DFT results

[GGA-PBEsol] LiBGeO4 (space group I-4), (001) plane strained biaxially by +1.6%: strain perpendicular to the (001) plane = -1.579 %
[r²SCAN] NiSi3P4 (space group I-42m), (001) plane strained biaxially by -1%: strain perpendicular to the (001) plane = 0.868 %
[GGA-PBEsol] Na2PtH4 (space group I4/mmm), (001) plane strained biaxially by +2%: strain perpendicular to the (001) plane = -1.052 %
[GGA-PBEsol] rutile GeO2 (space group P42/mnm), (001) plane strained biaxially by -1.5%: strain perpendicular to the (001) plane = 0.995 %
[GGA-PBEsol] zinc-blende ZnS, (001) plane strained biaxially by -2% (remark: doubtful): strain perpendicular to the (001) plane = 2.416 %
[r²SCAN] Ge2SiC (space group P-4m2), (001) plane strained biaxially by -3%: strain perpendicular to the (001) plane = 1.932 %
[GGA-PBEsol] ScGaAl2N4 (space group P-42m), (001) plane strained biaxially by +2.4%: strain perpendicular to the (001) plane = -3.194 %
[GGA-PBEsol] Cd2STe (space group P-4m2), (001) plane strained biaxially by +1.5%: strain perpendicular to the (001) plane = -2.192 %
[GGA-PBEsol] IrO2 (space group P42/mnm), (001) plane strained biaxially by -2.4%: strain perpendicular to the (001) plane = 1.522 %
[GGA-PBEsol] Al2PAs (space group P-4m2), (001) plane strained biaxially by +3%: strain perpendicular to the (001) plane = -3.186 %
[r²SCAN] K2PtBr4 (space group P4/mmm), (001) plane strained biaxially by -1%: strain perpendicular to the (001) plane = 0.640 %
[GGA-PBEsol] InAl2PAs2 (space group I-4m2), (001) plane strained biaxially by -0.75%: strain perpendicular to the (001) plane = 0.817 %
[GGA-PBEsol] CuAu-ordered InGaP2 (space group P-4m2), +2% biaxial strain in the (001) plane: strain perpendicular to the (001) plane = -2.038 %
[GGA-PBEsol] ThCr2Si2-type BaCu2S2, (001) plane strained biaxially by +1.5% (remark: doubtful): strain perpendicular to the (001) plane = -1.074 %
[r²SCAN] HfSiC2 (space group P-4m2), (001) plane strained biaxially by -0.75%: strain perpendicular to the (001) plane = 0.633 %
[GGA-PBEsol] Sr2ZnN2 (space group I4/mmm), (001) plane strained biaxially by +1.5%: strain perpendicular to the (001) plane = -0.587 %
[GGA-PBEsol] MgZnTe2 (space group P-4m2), (001) plane strained biaxially by -0.5%: strain perpendicular to the (001) plane = 0.598 %
[GGA-PBEsol] alpha-BeSO4, (001) plane strained biaxially by +1%: strain perpendicular to the (001) plane = -0.549 %
[r²SCAN] SnSi5 (space group I-4m2), (001) plane strained biaxially by +1.5%: strain perpendicular to the (001) plane = -1.148 %
[GGA-PBEsol] NbSiAs (space group P4/nmm), (001) plane strained biaxially by -2%: strain perpendicular to the (001) plane = 1.064 %
[GGA-PBEsol] MgHgS2 (space group P-4m2), (001) plane strained biaxially by -1%: strain perpendicular to the (001) plane = 1.591 %
[GGA-PBEsol] ScAlN2 (space group P-4m2), (001) plane strained biaxially by -1%: strain perpendicular to the (001) plane = 1.228 %
[GGA-PBEsol] MoSi2-type Ti2Pd (space group I4/mmm), (001) plane strained biaxially by -0.75%: strain perpendicular to the (001) plane = 1.041 %
[GGA-PBEsol] Si2GeSn (space group P-4m2), (001) plane strained biaxially by -1%: strain perpendicular to the (001) plane = 0.812 %
[GGA-PBEsol] InBN2 (space group P-4m2), -3% biaxial strain in the (001) plane: strain perpendicular to the (001) plane = 2.101 %
[GGA-PBEsol] PbFCl-type LaSF, (001) plane strained biaxially by -1.5%: strain perpendicular to the (001) plane = 1.587 %
[GGA-PBEsol] phi-AgIn2 (space group I4/mcm), -0.5% biaxial strain in the (001) plane: strain perpendicular to the (001) plane = 0.346 %
[GGA-PBEsol] Li2CN2 (space group I4/mmm), (001) plane strained biaxially by +3%: strain perpendicular to the (001) plane = -1.946 %
[GGA-PBEsol] Al2AsSb (space group P-4m2), (001) plane strained biaxially by +1.5%: strain perpendicular to the (001) plane = -1.527 %
[r²SCAN] tetragonal PtS, (001) plane strained biaxially by -3%: strain perpendicular to the (001) plane = 2.488 %